Calculated properties

Rh₂Ni₅Al₇ in P2/m, monoclinic, neutral Al antisite on the Ni site (site 2 of 3), supercell size: 28 atoms by r²SCAN -> density of electronic states g(E) within roughly 0.4 eV on either side of the Fermi level 0.382 states/eV per atom
Y₃Pd₂ in R3̄, rhombohedral by HSE -> density of electronic states g(E) within roughly 0.4 eV on either side of the Fermi level 0.809 states/eV per atom
Heusler MnPd₂Sn, Ga-for-Sn substitution, on 1 of 8 sublattice sites by optPBE-vdW -> density of electronic states g(E) within roughly 0.4 eV on either side of the Fermi level 0.499 states/eV per atom, electron spin polarization in an energy window around E_F -23.52 %, total magnetization of the cell 32.76 μ_B, highest spin moment of any atom 3.892 μ_B
Ba₈Sb₅Te in I4̄, tetragonal by HSEsol -> density of electronic states g(E) within roughly 0.4 eV on either side of the Fermi level 0.650 states/eV per atom
Sc2InS4 in I41/amd, neutral S vacancy, 28-atom cell by r2SCAN+D3(BJ)-ATM -> density of electronic states g(E) within roughly 0.4 eV on either side of the Fermi level 0.353 states/eV per atom
YZr₂Zn₉ in C2/m, monoclinic, Nb-for-Zr substitution, on 1 of 6 sublattice sites by HSE -> density of electronic states g(E) within roughly 0.4 eV on either side of the Fermi level 0.506 states/eV per atom
WGe₂ in I4/mmm, tetragonal by r²SCAN -> density of electronic states g(E) within roughly 0.4 eV on either side of the Fermi level 0.225 states/eV per atom
LaCo₂BP in I4mm, tetragonal, neutral P antisite on the B site, supercell size: 25 atoms by WC -> density of electronic states g(E) within roughly 0.4 eV on either side of the Fermi level 0.693 states/eV per atom
β-ZrSi by LDA -> density of electronic states g(E) within roughly 0.4 eV on either side of the Fermi level 0.345 states/eV per atom
WPt₃ in Pmmn, orthorhombic, neutral W vacancy defect, supercell size: 32 atoms by HSE -> density of electronic states g(E) within roughly 0.4 eV on either side of the Fermi level 0.458 states/eV per atom
Ta₃WCu₄Al₄ in Cm, monoclinic, neutral Ta vacancy defect (next to 5 Al, 7 Cu, 3 Ta and 1 W), supercell size: 36 atoms by r²SCAN -> density of electronic states g(E) within roughly 0.4 eV on either side of the Fermi level 0.434 states/eV per atom
TiTaNbCo₉ in P4mm, tetragonal, neutral Ta vacancy defect, supercell size: 48 atoms by GGA-PBEsol (remark: doubtful) -> density of electronic states g(E) within roughly 0.4 eV on either side of the Fermi level 1.297 states/eV per atom, electron spin polarization in an energy window around E_F -13.98 %, total magnetization of the cell 9.767 μ_B, highest spin moment of any atom 0.826 μ_B
Ba₂Pt₃PdGe₄ in P4̄m2, tetragonal by revTPSS -> density of electronic states g(E) within roughly 0.4 eV on either side of the Fermi level 0.547 states/eV per atom
Pt₂Sn₃ in P6₃/mmc, hexagonal, Al-for-Sn substitution (10-fold site), x_Al = 4.17% by r²SCAN -> density of electronic states g(E) within roughly 0.4 eV on either side of the Fermi level 0.299 states/eV per atom
RhPtCu2 in Cm, Al substituting for Pt, 1 in 9 by GGA-PBEsol -> density of electronic states g(E) within roughly 0.4 eV on either side of the Fermi level 0.930 states/eV per atom
Rh₂PdAl₃ in P4/mmm, tetragonal by WC -> density of electronic states g(E) within roughly 0.4 eV on either side of the Fermi level 0.328 states/eV per atom